Simulation summary

formula, symmetry, functional, calculated energy band gap [eV], expt.
Sn2Pb2Pd, No. 13, PBEsol, 0.00, -
Sb8Se3S9, No. 6, LDA, 0.91, -
α-Fe2O3, R-3c, r2SCAN, 0.29, "band gap 2.2 eV (hematite, direct)"
In5GaAl2P6As2, Cm, LDA, 0.61, -